Formula  Space group  Case  Theory  Remark  Result
gas-phase dissociative electron attachment e⁻ + AcOMe → CH3CO + OCH3⁻  -  parent molecule: methyl acetate  B2GP-PLYP-D3(BJ)//ωB97X-D3(BJ)  not checked against measurements  0 K thermochemical limit for the reaction 2.68 eV
sinoite (Si2ON2)  -  scandium incorporated on the silicon sublattice (ScSi)  r²SCAN with HSE06 band edges + a polaron self-interaction correction  such peaks were too low in GaN; this method missed its lab check on levels  luminescence band maximum for radiative capture of an electron by the defect with charge 0 4.15 eV
a 4-atom Rh cluster on Ru(0001), with a quarter layer of O in hcp hollows (2×2)  -  unreacted with the surface  DFT (PBEsol)  the same calculation in r2SCAN+rVV10 missed its lab check; a larger cell may hold a lower, longer shape; rests on an intact structure that is metastable against reacting with the surface  energy of the heaped or upright form less the flat-lying form 0.67 eV
gas-phase dissociative ionization e⁻ + Mo(EtCp)2H → Mo(EtCp)H + EtCp⁺ + 2 e⁻  -  -  ωB97M-V//ωB97X-D3(BJ)  not checked against measurements; a ground state's spin is unsure  0 K thermochemical limit for the reaction 12.92 eV
Ta  Im-3m  Fe on Ta's site  r²SCAN + defect scattering theory  it's magnetic in only some functionals  Δρ0/c in the dilute limit 2.78 μΩ cm per at.%
gaseous NbOBr3⁻  -  doublet, anion of: tribromooxoniobium  ωB97X-D3(BJ)  -  net Hirshfeld charge on the Nb atom 0.52 e; net Hirshfeld charge on the O atom -0.45 e; least positive Hirshfeld charge at a single Br center -0.37 e; highest Hirshfeld charge on any Br atom -0.34 e; integrated spin density on the Nb atom (Hirshfeld partitioning) 0.83; integrated spin density on the O atom (Hirshfeld partitioning) -0.02
hydrogen-passivated Si(100)-2×1 surface with one hydrogen atom on each dimer atom  -  etch step (*Si)2(*SiH)SiF + HF(g) + H2O(g) → (*Si)(*SiH)SiF2 + *SiH + H2O(g) (HF breaking the Si-Si back bond, with H2O as the proton's relay; biaxially strained by -2%), 1.14 nm² cell  r²SCAN+rVV10  the saddle covers only a later part of the step  Δμz per cell (TS − initial surface, z pointing out of the surface) 0.21 e Å; transition-state Hirshfeld charge of the reacting fluorine atom -0.17 e; transition-state Hirshfeld charge of the reacting oxygen atom -0.10 e
polar orthorhombic (Pca21) Hf0.5Zr0.5O2 with La on 3.12% of the cation sites and Ta on 3.12% of the cation sites  -  stress-free, one quasi-random Hf15Zr15LaTaO64 cell, lowest unconstrained path found for polarization reversal in 32 formula units  DFT-LDA  not checked against measurements  polarization switching barrier 41.8 meV per formula unit
initially unpassivated platinum (111) surface with oxygen adsorbed to an areal density of 22.5 atoms/nm²  -  reaction O(g) → O(surface), 0.80 nm² cell  r²SCAN+rVV10  this method missed its lab check; a rebuilt layer, which a real surface needn't reach; r2SCAN+rVV10's magnetism here may be an artefact  average ΔE of reaction over the coverage range from zero to the present coverage -3.69 eV
Ru2MgSc3  P4/mmm  -  DFT (r2SCAN)  not checked against measurements  open-sheet share of the Fermi surface area 88 %; fraction of the total Fermi surface area in closed hole pockets 12 %
polar o-ZrO2 co-doped with cation-site Y (3.12%) and anion-site F (1.56%)  -  stress-free, one quasi-random Zr31YO63F cell, uniform polarization reversal through the tetragonal structure  DFT-LDA  the same calculation in r2SCAN+rVV10 missed its lab check; real films switch at far lower fields  intrinsic Ec from the steepest slope of the path (forward) 10.3 MV/cm; intrinsic switching field from the maximum slope of the energy path, backward 10.3 MV/cm
amorphous In-Ga-Zn oxide (In:Ga:Zn = 1:1:4)  -  O atom (neighbours Zn at 1.97 Å (which has 3 O), Zn at 1.99 Å (4 O), In at 2.12 Å (6 O), Zn at 2.15 Å (4 O); H at 2.24 Å; 2.04 Å from the defect) at an O vacancy holding one H (charge -1; as H on metal; the missing O was bonded to 4 Zn; nearest metals Zn at 1.5 Å, Zn at 1.7 Å, In at 2.1 Å, Zn at 2.7 Å and Zn at 3.3 Å)  LAK on r²SCAN geometries  such values missed their lab check; a learned potential made the glass; it may ionize in a larger cell; metals trap two of the electrons, and in HSE06 such forms are almost never as stable as charge +1  NQCC C_Q for ¹⁷O 2.03 MHz; EFG tensor asymmetry 0.46
TiSi2  Fddd  C54 structure, axes b < a < c, in tension along [001], other stresses relaxed  DFT (PBEsol)  -  true tensile stress at 1% strain 4.01 GPa; true tensile stress at 2.5% strain 9.35 GPa; true tensile stress at 5% strain 16.3 GPa; true tensile stress at 7.5% strain 21.9 GPa
process HfCl3(NiPr2)(g) + e⁻ → HfCl3(g) + NiPr2⁺(g, rearranged) + 2e⁻  -  -  PBE0-D3(BJ)//ωB97X-D3(BJ)  not checked against measurements  0 K thermochemical limit for the reaction 9.37 eV
α-quartz GeO2  -  interstitial boron (B(i)), with the pure elements as reservoirs  r²SCAN with HSE06 band edges  a lower state may be missing; not converged with the cell's size; the guest may have taken a host atom's site; not checked against measurements  formation energy with the Fermi level at midgap -1.20 eV; favoured charge state with the Fermi energy at the middle of the band gap 1 e
O vacancy near the interface of the (001) face of monoclinic HfO2 on amorphous SiO2  -  0.8 Å into the monoclinic HfO2 from interface 2, at a site bonded to 2 Hf  DFT (r2SCAN)  one site in one model; the same calculation in HSE06 missed its lab check  defect effective U parameter centered on charge state +1 0.62 eV; defect effective U parameter centered on charge state 0 1.10 eV
AlSb  F-43m  intrinsic-type stacking fault on the (111) plane, under 2% compressive biaxial strain in the plane  HSE06 on r²SCAN geometries  not checked against measurements  fault energy per unit area 18.1 mJ/m²
gas-phase ion-pair formation e⁻ + Si(CH2SiMe3)Cl3 → Si(CH2SiMe3)Cl2⁺ + Cl⁻ + e⁻  -  -  ωB97M-V//ωB97X-D3(BJ)  not checked against measurements  0 K thermochemical limit for the reaction 7.85 eV
hydroxylated m-ZrO2(-111) surface (4.5 bridging OH/nm²)  -  reaction Ru(tmm)(CO)3 → Ru(tmm)(CO)2* + CO (Ru(tmm)(CO)3 = tricarbonyl(trimethylenemethane)ruthenium) at a full inhibitor layer of butanethiol (bound by BuSH + OH* → C4H9S* + H2O; 3.0 per nm²), less one molecule per cell,, 1.33 nm² cell, gas at 10 Pa  transition-state theory on HSE06-D3(BJ)//r²SCAN+rVV10  not checked against measurements; from a constrained structure, not a true saddle; other bonds change too; the constraint may raise the top; with estimated vibrations  log₁₀ of the net reaction rate per surface site (s⁻¹) at 150 °C, side reactions ignored -11.7; log₁₀ of the net reaction rate per surface site (s⁻¹) at 250 °C, side reactions ignored -9.6; log₁₀ of the net reaction rate per surface site (s⁻¹) at 350 °C, side reactions ignored -8.2
asymmetric 43.2° grain boundary (5 -8 4)/(-10 -2 1) (Σ35) in L12 Al3Sc  -  -  LAK + Landauer transport  the same calculation in r2SCAN missed its lab check on pure metals' clean boundaries; a form of nearly equal energy has another resistance  RA 1.87 fΩ m²; average probability that an electron coming from the (5 -8 4) grain is reflected 50.7 %; average probability that an electron coming from the (-10 -2 1) grain is reflected 52.5 %; Landauer conductance divided by cross-sectional area 0.2764 ×10¹⁵ S/m²
nitrided SiO2 film on the Si(001) substrate  -  O atom (bonded to 2 Si at 1.61 to 1.64 Å with an angle of 149°; 2.0 Å from the defect's centre; 0.3 Å into the amorphous SiO2 from the interface) at a regular Si-Si bond with added 2 H (charge 0; 1.3 Å into the Si from the interface) in a stack  PBEsol ΔSCF on HSE06 geometries  atoms' shifts narrowly missed their lab check; one small model of the interface  O 1s XPS peak shift toward higher binding energy from the average position inside the amorphous SiO2 before the defect is introduced -0.63 eV; O 1s initial-state shift with respect to the average binding energy in the interior of the amorphous SiO2 without the defect 0.25 eV; O 1s CLS, screening part (ref. mean line inside defect-free a-SiO2) -0.88 eV
orthorhombic Pbca (antipolar) ZrO2 doped with Y at a 6.25% cation-site fraction and O-deficient through 1.56% compensating and 3.12% uncompensated O-site vacancies  -  stress-free, one quasi-random Zr30Y2O61 cell  HSE06 on r²SCAN+rVV10 geometries  not checked against measurements  energy referenced to the polar Pca21 structure -0.3 meV per formula unit
molybdenite (MoS2)  P63/mmc  defect pair of chlorine incorporated on the sulfur sublattice and interstitial hydrogen (Cl(S)–H(i)), 2H polytype, at the measured lattice, charge 0, Cs symmetry, local vibrational mode: the 2nd highest of 5, a bend or wag of H across its bonds to Mo and Cl  DFT (r2SCAN)  -  proportion of the vibrational mode's kinetic energy localised on the hydrogen of the defect 0.95; mode KE fraction on one Mo (1.62 Å from defect H) 0.02; vibration angle of the defect's H atom with respect to the c-axis 49 degrees
beta-Ga2O3  C2/m  vacancy of Ga next to interstitial H, charge -1, at a 4-fold site of Ga, Cs symmetry  PBEsol at r²SCAN's lattice  -  length of the defect's H-O bond 0.991 Å; H...O separation between the hydrogen of the defect and the closest acceptor it points towards 2.115 Å